Simulation summary

crystal; space group; system; functional; result
Al4ZnAs4S; R3m, #160; in the unit cell of ZnGa4As4S; PBEsol; lowest ω_opt(Γ) (< 0 if imaginary) 49.26 cm-1
Cu7Ag; P4/mmm, #123; -; SevenNet-l3i5 (machine-learned potential); lowest ω_opt(Γ) (< 0 if imaginary) 59.41 cm-1
ordered AlAs0.25Sb0.75; Amm2, #38; at 3 GPa; PBEsol; "lowest ω_opt(Γ) (< 0 if imaginary) 36.95 cm-1; average κL at 300 K 24.07 W m⁻¹ K⁻¹; orientation-averaged phonon thermal conductivity at 300 K for isotopically pure material 24.46 W m⁻¹ K⁻¹"
AlGaCuAu; Cmme, #67; -; PBEsol; lowest ω_opt(Γ) (< 0 if imaginary) 58.51 cm-1